Calculated properties

## Ti2Rh2AsP (No. 115), keeping the Zr2Rh2AsP lattice
hybrid DFT (HSE06) results
theoretical E_g: 1.57 eV

## Cd2SiS4 (No. 121), +1% uniaxial deformation along [100]
vdW-DF3-opt1 results
theoretical E_g: 2.03 eV

## CaIrCuSi2 (No. 119)
DFT (LDA) results
theoretical E_g: 0.00 eV

## Li2AlIrO4 (No. 10)
DFT (LDA) results
theoretical E_g: 1.19 eV

## Cs2ScAlTe4 (No. 5), biaxial ε_∥ = +1%, (001) plane
DD-r²SCANH results
theoretical E_g: 3.62 eV

## RuRhAu2 (No. 119)
DFT-PBEsol results
theoretical E_g: 0.00 eV

## InAl4P5 (No. 160), biaxial ε_∥ = -0.5%, (0001) plane
M05-2X results
theoretical E_g: 3.77 eV

## zinc blende cadmium(II) selenide (No. 216), +2% uniaxial deformation along [110]
M08-HX results
theoretical E_g: 3.69 eV
lab value: unstrained CdSe (zincblende, F-43m): band gap = 1.7 eV (300 K)

## CaWO4 (I41/a), +2.25% shear strain between [110] and [001]
hybrid DFT (HSE06) results
theoretical E_g: 5.83 eV

## D022 TaAl3 (I4/mmm)
DFT-PBEsol results
theoretical E_g: 0.00 eV
lab value: band gap = 0 eV (metallic, no gap)

## Pb2SbI (R-3m)
hybrid DFT (HSE06) results
theoretical E_g: 0.17 eV

## wurtzite zinc(II) sulfide, applied [0001]–[11-20] shear of +6.75%
hybrid DFT (HSE06) results
theoretical E_g: 3.17 eV
lab value: unstrained ZnS (2H, P63mc): band gap = 3.91 eV (2 K, gap at Gamma)

## Zn2PAt (I-42d)
DFT (LDA) results
theoretical E_g: 1.15 eV

## indium sesquioxide (In2O3) (No. 148), applied [11-20]–[1-100] shear of +0.75%
r²SCAN+D4 results
theoretical E_g: 1.81 eV
lab value: In2O3 (Ia-3): optical gap = 3.75 eV (direct, undoped)

## YInCu (No. 107)
hybrid DFT (HSE06) results
theoretical E_g: 0.00 eV

## quartz (silicon dioxide) (No. 152)
GW (G₀W₀@PBEsol) results
theoretical E_g: 8.83 eV
lab value: band gap = 9.0 eV (quartz, approximate)